With hybrid DFT (HSE06), we obtain for Au on Si's site in 4H-SiC [P63mc] (4H polytype, hexagonal (h) Si site, charge -1, 2 unpaired electrons) (remark: its small supercell probably lowers the symmetry; from a small supercell, whose images affect the defect strongly) a minimum gold–carbon separation r_min of 2.12 Å and a distance from Au to each of its 2nd to 4th closest C neighbours of 2.12 Å.
Calculations on an Au_C center in cubic carbon [Fd-3m, No. 227] (neutral charge state, spin magnetic moment 3 μ_B) with DFT (r2SCAN) yield a radial distance R of the 4 nearest C atoms from Au of 1.91 Å and a force constant k of the Au–C stretch (4 nearest C atoms) of 23.5 eV/Å².